Calculated properties

compound  space group  functional  calculated difference between the minimum direct gap and the fundamental gap with the TASK functional [eV]
chalcopyrite AgInS₂  I-42d  TASK  0.00